{"formula": "cubic La2O3", "sg": "Ia-3", "case": "interstitial P", "xc": "r²SCAN", "distance from the P atom to its nearest neighbour, O (charge +5) [Å]": 1.54, "distance from the P atom to its nearest neighbour, O (charge +3) [Å]": 1.61, "distance from the P atom to its nearest neighbour, O (charge +1) [Å]": 1.68, "distance from the P atom to its nearest neighbour, O (charge -1) [Å]": 1.76, "distance from the P atom to its nearest neighbour, La (charge -3) [Å]": 2.66}